DFT results

crystal & symmetry & theory & remark & magnetic moment [Bohr magnetons per atom] \\
\hline
PbCuSm & P6₃mc & r2SCAN & 4f moments left out & 0.00 \\
ZnCoSc₂ & P4/mmm & r2SCAN & - & 0.00 \\